DFT results

## rhombohedral elemental phosphorus
r²SCAN+rVV10, quasi-harmonic to first order results
linear thermal expansivity α averaged from 300 K to 1000 K using the r2SCAN meta-GGA: 14.3 ppm/°C
r2SCAN thermal pressure coefficient at room temperature: 2.13 MPa/K
average Grüneisen parameter at room temperature (r2SCAN): 0.94
αV/3 at room temperature (r2SCAN): 13.6 ppm/°C
experimental value: P (white phosphorus, I-43m): Grüneisen parameter 1.28 (derived from expansion, compressibility and heat capacity); P (white, I-43m): linear thermal expansion coefficient 125 10⁻⁶/K (273 to 373 K)